## ordered Cs0.5Rb0.5HI2 [I422]
TPSSh results
calculated band gap: 4.70 eV

## Nb6CN5 [R32]
GGA-PBEsol results
calculated band gap: 0.00 eV

## PtS-type PtO
HSE06 results
calculated band gap: 0.97 eV
measured: PtO (phase not stated): band gap = 1.3 eV (anodic passive film on the metal)

## Al2ZnPdEu [Fmm2]
r²SCAN results
calculated band gap: 0.00 eV

## WV4Hf [F-43m], constrained to the TiV4W lattice
LAK results
calculated band gap: 0.00 eV

## YCO [C2/m]
DD-RSH-CAM results
calculated band gap: 5.15 eV

## ScLuCF2 [C2/m]
CAM-B3LYP+SOC results
calculated band gap: 4.44 eV

## SnGe2As3 [Cm]
HSE06+D3(BJ) results
calculated band gap: 0.74 eV